Simulation summary

Pb2AlTaO6 [Fm-3m, #225] | hybrid DFT (HSE06) | calculated minimum direct band gap 3.784 eV
AgBO2 (silver metaborate) [C2/m, #12] | r2SCANh | calculated minimum direct band gap 2.967 eV